MgZnSe2 (space group P-4m2), Sc on Zn's site, an ordered alloy by r2SCAN+rVV10 with HSE06 band edges + a polaron self-interaction correction (remark: such peaks were too low in GaN; this method missed its lab check on levels) → peak emission energy Eem for hole capture at charge 0 (if radiative) 2.04 eV